C8H5NO6 (C2/c); r2SCAN+rVV10 shifted to the HSE06 gap; principal index of refraction at λ = 589 nm with vibration direction 45° from c: 1.58; principal refractive index at 589 nm (35° from a): 1.88; real part of the refractive index for E ∥ b at 589 nm: 1.89
As1 Ca4 Cl5 (C2/m); r2SCAN+rVV10 shifted to the HSE06 gap; principal index of refraction at λ = 589 nm with vibration direction 31° from c: 1.97; principal refractive index at 589 nm (13° from a): 1.99; real part of the refractive index for E ∥ b at 589 nm: 2.08
F7 Ni1 Sr2 (P21/c); r2SCAN+U shifted to the HSE06 gap; principal refractive index at 589 nm (3° from a): 1.57; real part of the refractive index for E ∥ b at 589 nm: 1.58; refractive index n for 589 nm light polarised almost normal to the a–b plane: 1.62
CaTiSeO6 (P-31c); r2SCAN shifted to the HSE06 gap; refractive index for 589 nm light polarised normal to the c axis: 2.08; refractive index nc at 589 nm: 1.90
Au2 F8 Li1 (C2/m); r2SCAN+rVV10 shifted to the HSE06 gap; principal refractive index at 589 nm (50° from a): 0.71; principal index of refraction at λ = 589 nm with vibration direction 36° from c: 1.22; real part of the refractive index for E ∥ b at 589 nm: 1.66
Bi1 Cs2 Li1 (Cmcm); r2SCAN+rVV10 shifted to the HSE06 gap; refractive index along the a axis at 589 nm: 3.39; real part of the refractive index for E ∥ b at 589 nm: 4.07; refractive index nc at 589 nm: 4.00
O6 Ta1 V2 (Amm2); r2SCAN+U shifted to the HSE06 gap; refractive index along the a axis at 589 nm: 2.18; real part of the refractive index for E ∥ b at 589 nm: 2.29; refractive index nc at 589 nm: 2.88
Cs2VTe2Se (C2/m); r2SCAN+rVV10 shifted to the HSE06 gap; real part of the refractive index for E ∥ b at 589 nm: 2.18; principal refractive index at 589 nm (13° from a): 2.77; principal index of refraction at λ = 589 nm with vibration direction 49° from c: 3.11
Ba1 F1 Mg1 P1 (P4/nmm); r2SCAN shifted to the HSE06 gap; refractive index for 589 nm light polarised normal to the c axis: 2.52; refractive index nc at 589 nm: 2.43
Y3SbO7 (Cmcm); r2SCAN shifted to the HSE06 gap; refractive index along the a axis at 589 nm: 1.95; real part of the refractive index for E ∥ b at 589 nm: 1.95; refractive index nc at 589 nm: 1.94
Cl11 Cs1 Zn5 (C2/m); r2SCAN+rVV10 shifted to the HSE06 gap; principal refractive index at 589 nm (26° from a): 1.78; real part of the refractive index for E ∥ b at 589 nm: 1.82; principal index of refraction at λ = 589 nm with vibration direction 54° from c: 1.83
FrKPo2 (P-6m2); r2SCAN+rVV10 shifted to the HSE06 gap; refractive index for 589 nm light polarised normal to the c axis: 2.01; refractive index nc at 589 nm: 3.01